CrMoB2 [I41md] by LDA => shear modulus 225 GPa, Young's modulus 553 GPa
Pr2Ni2Br [P63/mmc] by r²SCAN+rVV10 (remark: 4f moments left out; the magnetic order is undecided) => largest atomic moment 0.32 μB, magnetisation 0.05 T, size of the spin polarisation at Fermi level 46 %, lead of parallel spins over the best other order 0.0 meV per magnetic atom
AlWO4F [C2/c] by r²SCAN+rVV10 => density 5.09 g/cm³, energy above competing phases 51 meV/atom, cohesive energy 6.32 eV/atom
AgAu2Al3O6 [Cmcm] by r2SCAN => shear modulus 76 GPa, Young's modulus 200 GPa